First-principles data

Task: estimate the r2SCAN result for WC-type ZrS (P-6m2).
Answer: Zr–S nearest-neighbor distance 2.64 angstrom

Q: What does r2SCAN give for Ga3Pd5Y2 (Cmc2_1)?
A: The Pd–Ga nearest-neighbor distance is 2.47 angstrom, the Y–Pd nearest-neighbor distance is 2.89 angstrom and the Y–Ga nearest-neighbor distance is 2.92 angstrom.

Q: What does r2SCAN give for Al3V4Y2N3 (C2/c)?
A: The V–N nearest-neighbor distance is 2.01 angstrom, the Y–N nearest-neighbor distance is 2.38 angstrom and the minimum Al–Al interatomic distance is 2.69 angstrom.

Task: estimate the r2SCAN result for Pd2La2SiAs (P-6m2).
Answer: Pd–As nearest-neighbor distance 2.50 angstrom, Pd–Si nearest-neighbor distance 2.50 angstrom and La–Pd nearest-neighbor distance 3.25 angstrom

Task: estimate the r2SCAN+rVV10 result for C9H8INO2S (P-1).
Answer: C–H nearest-neighbor distance 1.09 angstrom, C–N nearest-neighbor distance 1.16 angstrom, C–O nearest-neighbor distance 1.22 angstrom, minimum C–C interatomic distance 1.38 angstrom, C–S nearest-neighbor distance 1.70 angstrom and C–I nearest-neighbor distance 2.06 angstrom

Task: estimate the r2SCAN+U+rVV10 result for ScCoTlCl6 (C2).
Answer: Co–Cl nearest-neighbor distance 2.45 angstrom, Sc–Cl nearest-neighbor distance 2.49 angstrom and Tl–Cl nearest-neighbor distance 3.14 angstrom

Q: What does r2SCAN give for InPd2Mg3La3 (P-62m)?
A: The Mg–In nearest-neighbor distance is 2.92 angstrom, the Mg–Pd nearest-neighbor distance is 2.94 angstrom and the La–Pd nearest-neighbor distance is 3.19 angstrom.

Task: estimate the r2SCAN result for Li3MgCO7P (P2_1).
Answer: C–O nearest-neighbor distance 1.28 angstrom, P–O nearest-neighbor distance 1.54 angstrom, Li–O nearest-neighbor distance 1.95 angstrom and Mg–O nearest-neighbor distance 1.96 angstrom